DFT-HSE06 gives the neutral V_Ni defect in AlNiCo₂ (I4̄m2, no. 119) (32-atom simulation cell) a N(E) within ~0.4 eV of EF of 0.342 states/eV per atom, a spin polarization ratio near the Fermi energy of -22.08 %, a M_tot per cell of 29.69 μB and a largest atomic spin magnetic moment of 1.918 μB. PET-OMAD-S (machine-learned potential) gives La6InPbGe (P-6) a polycrystalline transverse sound velocity of 1.091 km s⁻¹ and a θD from elastic constants of 116.6 K. HSEsol predicts that a Mo₅Nb₄Ti(110) slab (P4/mmm, no. 123) (d_slab = 9.0 Å) has a work function Φ of 4.66 eV. HISS gives a Zn₂NI(001) slab (Pnma, no. 62) (d_slab = 11.8 Å) a calculated lowest direct band-gap energy E_dir of 3.442 eV. DFT-HSE06 gives a GaInNAs(110) slab (Pmc2₁, no. 26) (d_slab = 13.2 Å) a calculated lowest direct band-gap energy E_dir of 1.177 eV. DFT-r2SCAN gives the As_Si defect in Mg₂SiO₄ (P3̄m1, no. 164) (sublattice concentration 1/6) an a of 5.948 Å, a lattice constant c of 4.846 Å, a mean distance between the dopant and its 4 nearest neighbours of 1.843 Å and an atomic volume change ΔΩ/Ω0 of 1.751 %. DFT-PBEsol gives the Pb_Zr defect (site 2 of 2) in Zr₃SiO (Cmcm, no. 63) (x_Pb = 5.56%) a N(E) within ~0.4 eV of EF of 0.475 states/eV per atom. DFT-HSE06 predicts that the neutral V_Hg defect (site 1 of 3) in ordered Hg₀.₆Zn₀.₄Te (Cm, no. 8) (30-atom simulation cell) has a calculated largest energy gap near the Fermi level of 0.616 eV and a calculated gap between the highest occupied and lowest unoccupied levels of 0.000 eV. DFT-HSE06 predicts that Se substituting for O in La2BiO2 (I4/mmm) (1 in 10) has a ΔE_sub of 5.24 eV. HSE06+D3 predicts that ordered PtS₁.₅Se₀.₅ (P2₁/m, no. 11) has an a of 8.073 Å, a unit-cell parameter b of 3.574 Å, a lattice constant c of 8.157 Å, a ρ of 8.085 g/cm³, a mean nearest-neighbour (NN) spacing of 2.389 Å and an angle β between the conventional lattice vectors a and c of 99.39 °. HISS predicts that the (110) surface of Zr3Te (P4/mmm) (5.2 Å film) has a calculated E_gap of 0.00 eV. BEEF-vdW predicts that CrNbC₂ (P4/mmm, no. 123) has a N(E) within ~0.4 eV of EF of 0.534 states/eV per atom, a spin polarization ratio near the Fermi energy of 41.18 % and a largest atomic spin magnetic moment of 2.173 μB.